First-principles data

formula, symmetry, expt., method, remark, magnetic moment per atom [μB/atom]
LaIrCu, "Pnma, No. 62", -, r2SCAN, -, 0.00
ThPd5Ag2, "I4/mmm, No. 139", -, r2SCAN, -, 0.00
CuZn2GaTe4, "I-42m, No. 121", -, HSE06+D3, -, 0.00
ZnCrO4, "Cmcm, No. 63", -, r²SCAN+rVV10, -, 0.00
Y2SeS2, "Pnma, No. 62", -, vdW-DF-cx, -, 0.00
HfTeS, "P3m1, No. 156", -, LDA, -, 0.00
L21 Cu2MnAl, -, saturation moment per atom 1.03 μB (L2_1), r2SCAN, -, 0.94
Hf2ZrN4, "Pnma, No. 62", -, r2SCAN, -, 0.00
gamma-Ca2GeO4, -, -, r²SCAN+rVV10, -, 0.00
Ba2Cd3Bi4, Cmce, -, r2SCAN, -, 0.00
AlTaO4, C2/m, -, r²SCAN0, -, 0.00
La2Ni4CuB4, "C2/m, No. 12", -, r2SCAN, -, 0.00
Ni3InSnSe2, "R-3m, No. 166", -, r²SCAN+rVV10, -, 0.00
CaV13O18, P1, -, r²SCAN+U, -, 0.00
TaNbB3, "Cmcm, No. 63", -, r2SCAN, -, 0.00
Zr4BN3, Pm-3m, -, r2SCAN, -, 0.00
Hf4CN, Cmmm, -, r²SCAN+rVV10, -, 0.00
KMgAsO4, Pna21, -, r2SCAN, -, 0.00
K3GaTe3, P21/c, -, r2SCAN, -, 0.00
SrAg4Ge2, Cmmm, -, r2SCAN, -, 0.00
Sc4O, "Cmce, No. 64", -, PBEsol, the magnetic order is undecided, 0.28
In3Se4, "R-3m, No. 166", -, r²SCAN+rVV10, -, 0.00
TiWSe, "P4/nmm, No. 129", -, r2SCAN, -, 0.00
Ba(O2)2, P-1, -, PBE0, the magnetic order is undecided, 0.40